Simulation summary

| Compound | Space group | System | Functional | Remark | Result |
|---|---|---|---|---|---|
| Ca$_2$HfZrO$_6$ | Fm-3m, No. 225 | at 3 GPa | LAK | doubtful | hole mass (harmonic mean over directions) 1.302 m_e |
| MgHfBi2 | R-3m | - | PBE | doubtful: it includes the strain energy of another functional's geometry | formation energy 0.0 eV/atom |